| formula | symmetry | case | method | remark | result |
|---|---|---|---|---|---|
| Zr$_2$Si$_3$C$_3$Sn$_2$ | P3m1 | - | r²SCAN+rVV10 | - | electronic DOS in a window of about ±0.2 eV centered on the Fermi energy 0.498 states/eV per atom |
| Au$_2$In intermetallic | I4/mmm | - | LAK | - | electronic DOS in a window of about ±0.2 eV centered on the Fermi energy 0.304 states/eV per atom |
| CoNi$_3$Si$_4$ (cobalt nickel silicide) | Pm | at 12 GPa | TPSS | - | electronic DOS in a window of about ±0.2 eV centered on the Fermi energy 0.279 states/eV per atom |
| SnMoS$_2$Se$_2$ | Cm | - | r²SCAN | - | electronic DOS in a window of about ±0.2 eV centered on the Fermi energy 0.326 states/eV per atom |
| TaNb$_3$C$_4$ (tantalum niobium carbide) | C2/m | - | LAK | - | electronic DOS in a window of about ±0.2 eV centered on the Fermi energy 0.343 states/eV per atom |
| RuNiGeSi | Pm | ε$_{biax}$ = -3% in the (001) plane | PBE | - | electronic DOS in a window of about ±0.2 eV centered on the Fermi energy 0.330 states/eV per atom; ΔE vs. the undeformed cell 24.57 meV per atom; direction-averaged in-plane stress σ$_{ip}$ (positive for tension) -9.663 GPa |
| TiZrTe$_4$ (titanium zirconium telluride) | P2/m | [010] axis strained uniaxially by -2.4% | LDA | doubtful | electronic DOS in a window of about ±0.2 eV centered on the Fermi energy 0.375 states/eV per atom |
| Ba2RuSnO6 | P4/mmm, no. 123 | - | LDA | - | electronic DOS in a window of about ±0.2 eV centered on the Fermi energy 0.451 states/eV per atom |